| Compound | Symmetry | System | Theory | Remark | Result |
|---|---|---|---|---|---|
| 4H-SiC | P63mc | Ga on Si's site next to O on C's site, 4H polytype, charge +1, on the Si site with 4 C at 1.89 to 1.90 Å and the C site with 4 Si at 1.88 to 1.90 Å, atom: O with 3 Si at 1.91 Å and 1 Ga at 2.30 Å, part of the defect | PBEsol ΔSCF on r2SCAN geometries | such values missed their lab check | O 1s core-level binding energy shift relative to substitutional O on the C site in charge state +2 -0.53 eV |
| Si2CN4 | Aea2 | Mo substituting for C | r²SCAN | - | Q_Bader(Mo), q = +2 2.20 e; Q_Bader(Mo), q = +1 1.98 e; Q_Bader(Mo), q = 0 1.66 e; Q_Bader(Mo), q = -1 1.83 e; Q_Bader(Mo), q = -2 2.03 e; Q_Bader(Mo), q = -3 1.88 e |
| wurtzite GaN | P63mc | Be on Ga's site next to Be on Ga's site, charge -1, Cs symmetry, atom: the defect's Be with the shorter distance to its nearest N, with 3 N as neighbours | r²SCAN | - | highest single-atom vibrational wavenumber with all other atoms frozen 667 cm^-1; Einstein wavenumber along the intermediate principal axis (all other atoms fixed) 645 cm^-1; Einstein wavenumber along the softest principal axis (all other atoms fixed) 450 cm^-1 |
| Si on the Ru site at the coincidence interface between RuAl(110) and O-terminated α-quartz SiO2(0001) | - | 1 solute per 1.26 nm², 10:6 surface unit cell match, twist angle 0°, SiO2 strain 1.1% and -1% | RPBE | the same calculation in r2SCAN missed its lab check; an idealized interface, with no sites tried inside the SiO2; the partner has distorted; the host has moments that may be an artifact; the interface was relaxed in a higher electronic state; the conductor would break within itself first; the fracture surfaces are metastable; the bare oxygen-rich face may have a lower form | solute-induced change in the work of separation per solute atom in the Rice-Wang model, solute on the RuAl side after fracture (negative = embrittling) 0.15 eV |